Computed values

[ωB97M-V//r²SCAN+rVV10] chlorinated monoclinic HfO₂(1̄11) surface at a Cl coverage of 9.2 nm⁻², reaction HfI2* + Cl* + HI(g) → HfI3* + HCl(g) at a top Hf atom (originally bonded to 4 O and 3 Cl), 1.31 nm² supercell (remark: not checked against measurements; includes the strain of a crowded layer; may include a rearrangement of the surface): reaction energy of ligand uptake = 0.16 eV
[ωB97M-V//r²SCAN+rVV10] β-ZrF4(-111), reaction ZrCl3* + F* + SiCl4(g) → ZrCl4* + SiFCl3(g) at a top Zr atom (originally bonded to 6 F), 1.80 nm² cell (remark: not checked against measurements; a state may be metastable): reaction energy of ligand uptake = 0.19 eV
[RPBE//r²SCAN+rVV10] fivefold site of GaF₃(011̄2), reaction Ga* + F* + Si(CH3)3(OCH3)(g) → Ga(OCH3)* + SiF(CH3)3(g) at a top Ga atom (originally bonded to 5 F), 2.01 nm² supercell (remark: not checked against measurements): reaction energy of ligand uptake = -0.55 eV
[rev-vdW-DF2//r²SCAN+rVV10] a-AlF₃, reaction Al(NMe2)2* + F* + HNMe2(g) → Al(NMe2)3* + HF(g) at a top Al atom (originally bonded to 5 F), 1.39 nm² supercell (remark: not checked against measurements; one site of one small amorphous model): reaction energy of ligand uptake = 1.35 eV
[HSE06-D3(BJ)//r²SCAN+rVV10] fluorinated α-Al2O3(0001), with 15.3 F per nm², reaction Al(OH)* + F* + H2O(g) → Al(OH)2* + HF(g) at a top Al atom (originally bonded to 3 O and 3 F), 1.37 nm² cell (remark: not checked against measurements): reaction energy of ligand uptake = 0.24 eV
[ωB97M-V//r²SCAN+rVV10] LaF₃ surface with (0001) orientation, reaction La* + F* + H(Me2amd)(g) → La(Me2amd)* + HF(g) (Me2amd = N,N'-dimethylacetamidinate) at a top La atom (originally bonded to 9 F), 1.33 nm² supercell (remark: not checked against measurements): reaction energy of ligand uptake = 0.85 eV
[r²SCAN+rVV10] fluorinated β-Ga₂O₃(010), θ(F) = 11.6 nm⁻², reaction Ga* + pyridine(g) → Ga(py)* (py = pyridine) at a top Ga atom (originally bonded to 3 F and 2 O), 1.37 nm² supercell (remark: not checked against measurements; the surface is metastable, as it has a lower form): reaction energy of ligand uptake = -2.16 eV
[r²SCAN+rVV10] SrF₂ surface with (111) orientation, reaction Sr* + F* + SiH4(g) → SrH* + SiH3F(g) at a top Sr atom (originally bonded to 7 F), 1.29 nm² supercell (remark: not checked against measurements): reaction energy of ligand uptake = 1.36 eV
[HSE06-D3(BJ)//r²SCAN+rVV10] HfF4(100), reaction Hf(py)* + pyridine(g) → Hf(py)2* (py = pyridine) at a top Hf atom (originally bonded to 6 F), 1.52 nm² cell (remark: not checked against measurements; a state may be metastable): reaction energy of ligand uptake = -0.97 eV
[HSE06-D3(BJ)//r²SCAN+rVV10] adsorbate-free In₂O₃(111) (bixbyite), reaction In* + CF3COOH(g) → In(CF3COO)* + H* (on O) at a top In atom (originally bonded to 5 O), 1.78 nm² supercell (remark: not checked against measurements; a state may be metastable): reaction energy of ligand uptake = -2.40 eV
[r²SCAN+rVV10] clean rutile TiO₂(110) surface, reaction Ti(HCOO)2* + HCOOH(g) → Ti(HCOO)3* + H* (on O) at a top Ti atom (originally bonded to 5 O), 1.15 nm² supercell (remark: not checked against measurements; a state may be metastable; sensitive to the slab's thickness): reaction energy of ligand uptake = -0.69 eV
[RPBE//r²SCAN+rVV10] clean (1̄11) facet of m-HfO₂, reaction Hf(OCH3)* + CH3OH(g) → Hf(OCH3)2* + H* (on O) at a top Hf atom (originally bonded to 6 O), 1.31 nm² supercell (remark: not checked against measurements): reaction energy of ligand uptake = -0.49 eV
[ωB97M-V//r²SCAN+rVV10] fivefold site of ScF₃(100), reaction Sc(py)* + pyridine(g) → Sc(py)2* (py = pyridine) at a top Sc atom (originally bonded to 5 F), 1.62 nm² supercell (remark: not checked against measurements; a state may be metastable): reaction energy of ligand uptake = -0.48 eV
[RPBE//r²SCAN+rVV10] HfF₄ surface with (100) orientation, reaction Hf(CF3COO)* + F* + CF3COOH(g) → Hf(CF3COO)2* + HF(g) at a top Hf atom (originally bonded to 6 F), 1.52 nm² supercell (remark: not checked against measurements): reaction energy of ligand uptake = 0.60 eV
[r²SCAN+rVV10] adsorbate-free Y₂O₃(111) (bixbyite), reaction Y* + CH3OH(g) → Y(OCH3)* + H* (on O) at a top Y atom (originally bonded to 5 O), 1.94 nm² supercell (remark: not checked against measurements; a state may be metastable): reaction energy of ligand uptake = -0.67 eV
[ωB97M-V//r²SCAN+rVV10] bare (101̄0) face of hexagonal wurtzite ZnO, reaction ZnCl2(N2H4)* + N2H4(g) → ZnCl2(N2H4)2* at a top Zn atom (originally bonded to 3 O), 1.34 nm² supercell (remark: not checked against measurements; a state may be metastable; the last uptake includes an O atom's return to its site): reaction energy of ligand uptake = -0.80 eV